First-principles data

With DFT (PBEsol), we obtain for monoclinic GdYO₂F₂ [#12] a mean distance from Gd to its 8 nearest neighbours of 2.366 Å and a mean distance from Y to its 8 nearest neighbours of 2.341 Å.